DFT results

Q: What does r2SCAN + SOC give for RhN$_3$H$_9$Cl$_3$ (space group No. 11)?
A: The valence spin splitting is 0.00 meV, the valence spin splitting coefficient α is 0.00 eV Å, the conduction spin splitting is 0.00 meV and the conduction spin splitting coefficient α is 0.00 eV Å.

Q: What does r2SCAN + SOC give for Fr2SeO3 (space group P-3m1)?
A: The valence spin splitting is 0.00 meV, the valence spin splitting coefficient α is 0.00 eV Å, the conduction spin splitting is 0.00 meV and the conduction spin splitting coefficient α is 0.00 eV Å.

Q: What does r2SCAN + SOC give for Ag2ScAsSe4 (space group Imma)?
A: The valence spin splitting is 0.00 meV, the valence spin splitting coefficient α is 0.00 eV Å, the conduction spin splitting is 0.00 meV and the conduction spin splitting coefficient α is 0.00 eV Å.

Task: estimate the r2SCAN + SOC result for PaScMg$_2$S$_6$ (space group No. 146).
Answer: valence spin splitting 76 meV, conduction spin splitting 22 meV and conduction spin splitting coefficient α 0.12 eV Å

Task: estimate the r2SCAN + SOC result for NpNa$_2$RbO$_5$ (space group No. 71).
Answer: valence spin splitting 0.00 meV, valence spin splitting coefficient α 0.00 eV Å, conduction spin splitting 0.00 meV and conduction spin splitting coefficient α 0.00 eV Å

Task: estimate the r2SCAN + SOC result for SrMgSi2P4 (space group I-4).
Answer: valence spin splitting 0.00 meV and conduction spin splitting 0.00 meV

Task: estimate the r2SCAN + SOC result for SrAu2(SO4)4 (space group C2/m).
Answer: valence spin splitting 0.00 meV, valence spin splitting coefficient α 0.00 eV Å, conduction spin splitting 0.00 meV and conduction spin splitting coefficient α 0.00 eV Å

Task: estimate the r2SCAN + SOC result for Ta$_3$NpTl$_2$O$_{12}$ (space group No. 166).
Answer: valence spin splitting 0.00 meV, valence spin splitting coefficient α 0.00 eV Å, conduction spin splitting 0.00 meV and conduction spin splitting coefficient α 0.00 eV Å

Q: What does r2SCAN + SOC give for ordered Ba$_{0.25}$Sr$_{0.75}$S (space group No. 123)?
A: The valence spin splitting is 0.00 meV, the valence spin splitting coefficient α is 0.00 eV Å, the conduction spin splitting is 0.00 meV and the conduction spin splitting coefficient α is 0.00 eV Å.

Q: What does r2SCAN + SOC give for NbLi$_3$O$_4$ (space group No. 31)?
A: The valence spin splitting is 23 meV and the conduction spin splitting is 2 meV.

Q: What does r2SCAN + SOC give for β-Sn$_2$P$_2$O$_7$?
A: The valence spin splitting is 0.00 meV, the valence spin splitting coefficient α is 0.00 eV Å, the conduction spin splitting is 0.00 meV and the conduction spin splitting coefficient α is 0.00 eV Å.

Task: estimate the r2SCAN + SOC result for C2H3CuN4S (space group P21/c).
Answer: valence spin splitting 0.00 meV, valence spin splitting coefficient α 0.00 eV Å, conduction spin splitting 0.00 meV and conduction spin splitting coefficient α 0.00 eV Å

Q: What does r2SCAN + SOC give for SrC4O4·3H2O (space group P-1)?
A: The valence spin splitting is 0.00 meV, the valence spin splitting coefficient α is 0.00 eV Å, the conduction spin splitting is 0.00 meV and the conduction spin splitting coefficient α is 0.00 eV Å.

Task: estimate the r2SCAN + SOC result for TaLi$_2$NaO$_4$ (space group No. 121).
Answer: valence spin splitting 38 meV, valence spin splitting coefficient α 0.22 eV Å and conduction spin splitting 0.00 meV

Q: What does r2SCAN + SOC give for 2MC-Sb$_5$O$_7$I?
A: The valence spin splitting is 0.00 meV, the valence spin splitting coefficient α is 0.00 eV Å, the conduction spin splitting is 0.00 meV and the conduction spin splitting coefficient α is 0.00 eV Å.

Task: estimate the r2SCAN + SOC result for Fr2Mg3F8 (space group C2/m).
Answer: valence spin splitting 0.00 meV, valence spin splitting coefficient α 0.00 eV Å, conduction spin splitting 0.00 meV and conduction spin splitting coefficient α 0.00 eV Å